Calculated properties

Si2CO6 (space group C2), neutral Si vacancy, 36-atom cell, from the pure elements by PET-OMat-S (machine-learned potential) => formation energy E$_{f}$ 14.19 eV
TiCrCN (space group R3m), Ti-site W, +2% equibiaxial strain parallel to (0001), W doping level 14.3% by GGA-PBEsol (remark: not the ground state) => near-Fermi-level density of states (DOS, window half-width ≈ 0.4 eV) 0.573 states/eV per atom, spin polarization ratio near the Fermi energy 36.40 %, total spin moment per cell 12.76 μ_B, maximum atom-resolved spin moment 1.895 μ_B
wurtzite MgO(10$\bar{1}$0) surface (space group P6$_{3}$mc), film 11.5 angstroms in thickness by HSE06@PBE => theoretical lowest direct bandgap 4.523 eV [measured: bulk MgO (rock-salt, Fm-3m): band gap = 7.8 eV (approximate)]
NiPtCo (space group P4/nmm) by GGA-PBEsol => average volume per atom 12.1 A^3/atom
Bi2SSeTe (space group R3m, No. 160), 2D sheet, 2 layers by LDA => theoretical lowest direct bandgap 0.530 eV
ZrTe$_{2}$ (space group P$\bar{3}$m1), free-standing 2D crystal, 3 layers thick by PBE+D3(BJ) => avg. NN distance r$_{NN}$ 2.884 angstrom, thickness between the outermost atoms 16.81 angstrom, mean interlayer d-spacing 6.570 angstrom
Sn$_{2}$Si$_{3}$C$_{4}$Ge (space group Cm), neutral Ge-on-Si antisite defect (next to 2 C), supercell size: 30 atoms by optB88-vdW => near-Fermi-level density of states (DOS, window half-width ≈ 0.4 eV) 0.090 states/eV per atom
Al$_{3}$CuCo (space group P3m1) by GGA-PBEsol => lattice constant a 4.034 angstrom, c-axis lattice parameter 4.907 angstrom